First-principles data

Task: estimate the DFT (r2SCAN) result for ThCr2Si2-type BaRh2As2.
Answer: resistivity temperature coefficient α at 300 K 0.35 % per K, volume resistivity at 77 K 7.1 uOhm cm, resistivity of a 8 nm nanowire along the most favorable of the three axes at 300 K 49 uOhm cm, 300 K current-weighted mean free path of conduction electrons 4.1 nm, τ_Drude (300 K) 7.5 fs and κe (Wiedemann–Franz, 300 K) 19 W/m·K

Q: What does DFT (r2SCAN) give for brannerite-type CdV2O6 (C2/m) (600 K)?
A: The lattice thermal conductivity is 2.6 W/m·K, the κL (isotopically pure) is 2.6 W/m·K, the polycrystalline lattice thermal conductivity (100 nm grain size) is 2.4 W/m·K, the lattice contribution to the thermal diffusivity is 0.82 mm²/s, the isochoric heat capacity Cv is 3.16 MJ/(m³ K) and the anharmonic phonon line width in % of frequency (heat-capacity-weighted average) is 6.7.